Computed values

- Al4As3GaSb2 (No. 160), (11-20) surface plane, 8.3 Å thick layer: rSCAN (remark: doubtful: it includes the strain energy of another functional's geometry) E_surf 0.64 J/m2
- NbS2Se2W (No. 156), neutral W monovacancy (V_W), 24-atom supercell, elemental reference states: MS2 (remark: doubtful: it includes the strain energy of another functional's geometry) formation enthalpy 5.33 eV
- Cd5SSe2Te2 (No. 160): PET-MAD-S 1.6 (machine-learned potential) C44 13.41 GPa, Hill-averaged Poisson ratio 0.345, longitudinal wave speed c_L in a polycrystal 3.438 km s⁻¹, v_t (polycrystal) 1.671 km s⁻¹, Debye temperature derived from elastic moduli 178.9 K
- GeSi5 (No. 164): PBE unit-cell edge length a 3.904 angstrom, c 19.10 angstrom